[r²SCAN] V3Mn2Ru (space group P4/mmm): atomic volume = 13.4 Å³ per atom
[r²SCAN] YSc5Pd6 (space group P4/mmm), (110) facet: work function φ = 3.48 eV
[r2SCAN+rVV10] UPt8 (space group I4/mmm), (110) surface: specific surface energy = 2.05 J/m^2
[r²SCAN] Sr2InGe3 (space group P3m1): atomic volume = 27.2 Å³ per atom
[HSE] BiAu8O4(AsO4)7 (space group C2): computed band-gap energy = 3.03 eV
[r2SCAN+rVV10] defect zinc-blende C3P4: atomic volume = 10.5 Å³ per atom
[r²SCAN] LaNi2ZnAl4 (space group Immm), (103) facet, ISPIN = 1: specific surface energy = 1.35 J/m^2
[r2SCAN+rVV10] VOBr (space group Pmmn): interlayer slip barrier per unit area = 4.24 meV/Å², sliding barrier ΔE_slide (larger value if there are two inequivalent gaps) = 4.24 meV/Å²
[HSEsol] ordered CsSmGe0.875Si0.125Se4 (space group P1): atomic volume = 30.8 Å³ per atom
[r²SCAN] NbB3 (space group C2/c), dilute-limit Hf incorporation: hafnium heat of solution = -3.18 eV, solution energy of Hf at the solubility limit = 0.03 eV, volume change per Hf solute atom = 1.9 Å3
[HSE] Ag2PdF4 (space group I4/mmm): computed lowest direct bandgap = 3.64 eV
[r2SCAN+rVV10] Fe5Si (space group P-3m1): computed band-gap energy = 0.00 eV